First-principles data

We ran DFT (PBE) on monoclinic ZrTiO4 (space group P2/c) and found that its volume per atom is 13.2 Å³/atom.